Computed values

When the reaction Ti(cyclo[CCHCHCHCH])(Cp)* → Ti(Cp)* + cyclo[CCHCHCHCH]* on Si-terminated C49-TiSi2(021) (axes a < c < b) is calculated with harmonic transition-state theory on r2SCAN+rVV10//rev-vdW-DF2 (remark: the same calculation in rev-vdW-DF2 missed its lab check on barriers; the surface itself rearranges), the log10 of the forward rate constant in s⁻¹ (200 °C) is 1.6, the log10 of the forward rate constant in s⁻¹ (300 °C) is 3.6, the log10 of the forward rate constant in s⁻¹ (400 °C) is 5.0 and the log10 of the backward rate constant in s⁻¹ (300 °C, per site at unit coverages) is 4.4.

We ran hybrid DFT (HSE06) on Bi on As's site in zinc-blende InAs (F-43m) (with the pure elements as reservoirs) (remark: not checked against measurements) and found that its formation energy with Fermi level in mid gap is 0.97 eV, its most stable charge with Fermi level in mid gap is 0.00 e and its formation energy with Fermi level at valence band top (charge 0) is 0.97 eV.

When trimethylaluminium adsorbed on SiOCH model surface of methylated a-SiO2 (2.8 Si-CH3/nm², 1.4 OH/nm²) (A = 1.45 nm² per cell) is calculated with transition-state theory on ωB97M-V//r2SCAN+rVV10 (remark: not checked against measurements; one patch of a glass that a learned potential made; the slab may have a lower form), the Arrhenius activation energy of molecular desorption (250 °C) is 0.89 eV, the log10 of the rate constant of molecular desorption in s⁻¹ (150 °C) is 7.3, the log10 of the rate constant of molecular desorption in s⁻¹ (250 °C) is 9.3, the log10 of the rate constant of molecular desorption in s⁻¹ (350 °C) is 10.7 and the log10 of the rate constant of molecular desorption in s⁻¹ (450 °C) is 11.6.

When acid hydrolysis of the Si–O bond in the SiO2 cluster model Si(OH)3-OSi(OH)3 by aqueous H3O⁺ (associative pathway, 4 additional explicit waters, etchant concentration 1 mol/L) is calculated with PBE0-D3(BJ)/SMD//B3LYP-D4 (remark: this method missed its lab check; probably too high, as the hydronium must stay beside the bond), the Gibbs energy of the product complex relative to the separated reactants (25 °C) is 27.1 kJ/mol.

When an In atom (with a share of the trapped electrons; neighbours O at 2.08, 2.13 and 2.26 Å; nearest metal Ga at 2.59 Å; 3.59 Å from the defect) at interstitial H (charge -1; as a hydroxyl; nearest metals In at 2.6 Å, In at 2.7 Å, Ga at 2.9 Å, Ga at 3.0 Å and Ga at 3.2 Å) in amorphous InGaO_x (In/Ga = 1/2) is calculated with DFT (r2SCAN) (remark: a learned potential made the glass; metals trap two of the electrons, and in HSE06 such forms are almost never as stable as charge +1; includes a lasting rearrangement of the glass), the gain of s electrons in the atom's sphere (relative to the same atom without the defect) is 0.25.

When the gas-phase reaction Al(Me-amd)(CH3)2 → Al(CH3NC(CH2)NCH3)(CH3) + CH4 (Me-amd: N,N'-dimethylacetamidinate) is calculated with optB88-vdW//PBE0-D3(BJ) (remark: the same calculation in ωB97M-V missed its lab check on main-group barriers), the activation enthalpy at 298 K (one step) is 234.6 kJ/mol.

When gaseous SnH2(OMe2) (name: (dimethyl ether)dihydridotin) is calculated with ωB97M-V without VV10//ωB97X-D3(BJ), the dipole moment is 3.71 D.

We ran DFT (r2SCAN) on an ordered alloy with In on 1 of 2 Ga sites in gallium nitride (GaN) (P6_3mc) (wurtzite, charge-neutral GaInN2 supercell, space group P3m1, In occupying entire (0001) planes, uniaxial tension along [0001], other stress components relaxed) and found that its distance between the In-N neighbours that the load stretches most (at 0% tensile strain) is 2.176 Å, its distance between the In-N neighbours that the load stretches most (at 1% tensile strain) is 2.186 Å, its distance between the In-N neighbours that the load stretches most (at 2.5% tensile strain) is 2.203 Å, its distance between the In-N neighbours that the load stretches most (at 5% tensile strain) is 2.240 Å, its distance between the In-N neighbours that the load stretches most (at 7.5% tensile strain) is 2.286 Å and its distance between the In-N neighbours that the load stretches most (at 10% tensile strain) is 2.343 Å.

We ran r2SCAN ΔSCF on HSE06 geometries on an O atom (bonded to 3 Hf at 2.03 to 2.19 Å; 4.9 Å from the defect's centre; 4.1 Å into the amorphous HfO2 from the interface) at an O vacancy (charge 0; 0.3 Å into the amorphous Al2O3 from the interface) in a stack of amorphous HfO2 film on amorphous Al2O3 (remark: atoms' shifts narrowly missed their lab check; one small model of the interface) and found that its core-level O 1s binding-energy shift (relative to the same atom without the defect) is 0.01 eV.

We ran ωB97M-V//ωB97X-D3(BJ) on the product complex of the gas-phase ligand exchange In(CH3)3 + SiH2Cl2 → In(CH3)2Cl + SiH2ClCH3 (singlet) (remark: not checked against measurements) and found that its enthalpy at 298 K relative to the separated reactants is -111.3 kJ/mol.

We ran HSE06-D3(BJ) on r2SCAN+rVV10 geometries on a single Xe atom on freestanding graphene with one O-substituted nanopore (six-carbon ring removed, all 6 rim C atoms replaced) (remark: r2SCAN+rVV10 missed its lab check on the few such cases measured) and found that its adsorption energy (in its physisorption well, negative if bound) is -0.209 eV.

We ran HSE06+rVV10 on r2SCAN+rVV10 geometries on one Pd atom on free-standing graphene with a single C vacancy, at 4% biaxial tension (remark: not checked against measurements; the saddle is unconfirmed; leaving the opening costs more) and found that its barrier to pass through the sheet from where it lands is 1.82 eV.